First-principles data

Formula	Space group	Case	Functional	Remark	Result
CaLa2CoO6	R-3	neutral La vacancy, 30-atom cell	r²SCAN	-	net spin magnetisation per cell 6 Bohr magnetons
N1 P1 Ru1	Pmn2₁	-	r²SCAN	doubtful	ΔH_mix relative to RuN₂ (Pnnm) and RuP₂ (Pnnm) -66.23 meV atom⁻¹
Pd1 Pt1 S1 Te3	-	copper replacing platinum in a sheet, 1 in every 4 substituted	HSE12s	doubtful	work function 4.86 eV
Ca1 Co3 O12 V4	Im-3	neutral missing vanadium atom, cell size N_atoms = 40	r²SCAN	-	mean radial shift ⟨Δr⟩ of the defect's first neighbours (negative if inward) 0.159 Å; maximum host-atom displacement 0.387 Å